Compound; Symmetry; Functional; Result; expt.
AuInSe₂; #166; r²SCAN; "ρ_calc 7.07 g/cm3; formation energy ΔE_cp relative to the most competing phases 54 meV per atom; cohesive energy (E_coh) 3.14 eV atom⁻¹"; -
vanadium pentoxide; #87; r²SCAN+D4; "ρ_calc 3.11 g/cm3; formation energy ΔE_cp relative to the most competing phases 52 meV per atom"; V2O5 (rhombic, Pmmn): density = 3.357 g/cm³ (291 K)
NiV₂F₁₂; #148; optB86b-vdW; "ρ_calc 3.50 g/cm3; formation energy ΔE_cp relative to the most competing phases -16 meV per atom"; -
CdIn2SnN4; I-42m; r²SCAN+rVV10; "ρ_calc 6.93 g/cm3; cohesive energy (E_coh) 3.68 eV atom⁻¹"; -
Ge₂NbN₄; #194; r²SCAN; "ρ_calc 5.91 g/cm3; formation energy ΔE_cp relative to the most competing phases 48 meV per atom; cohesive energy (E_coh) 5.23 eV atom⁻¹; density of states at the Fermi energy 0.20 per eV per atom"; -
CsLi3Ba4As3; P-6m2; r²SCAN+rVV10; "ρ_calc 3.89 g/cm3; formation energy ΔE_cp relative to the most competing phases 40 meV per atom; cohesive energy (E_coh) 3.09 eV atom⁻¹; density of states at the Fermi energy 0.36 per eV per atom"; -
LaHfO3F; Cc; r²SCAN; "ρ_calc 7.46 g/cm3; formation energy ΔE_cp relative to the most competing phases 62 meV per atom; cohesive energy (E_coh) 7.21 eV atom⁻¹"; -
Na₃SrBi₄OSe₇; #1; r²SCAN+rVV10; "ρ_calc 6.12 g/cm3; formation energy ΔE_cp relative to the most competing phases 102 meV per atom; cohesive energy (E_coh) 3.31 eV atom⁻¹; density of states at the Fermi energy 0.18 per eV per atom"; -
La₂O₂(O₂); #12; r²SCAN; "ρ_calc 6.10 g/cm3; formation energy ΔE_cp relative to the most competing phases -67 meV per atom; cohesive energy (E_coh) 6.35 eV atom⁻¹"; -
Lu₇Pt₁₆Cu₈Si; #123; r²SCAN; "ρ_calc 16.08 g/cm3; formation energy ΔE_cp relative to the most competing phases 62 meV per atom; cohesive energy (E_coh) 5.75 eV atom⁻¹; density of states at the Fermi energy 0.20 per eV per atom"; -
LaMg₂Si₂; #123; r²SCAN; "ρ_calc 3.73 g/cm3; formation energy ΔE_cp relative to the most competing phases -26 meV per atom; cohesive energy (E_coh) 3.86 eV atom⁻¹; density of states at the Fermi energy 0.30 per eV per atom"; -
NiGa2O4; Imma; r²SCAN+U+rVV10; "ρ_calc 6.06 g/cm3; formation energy ΔE_cp relative to the most competing phases 101 meV per atom"; -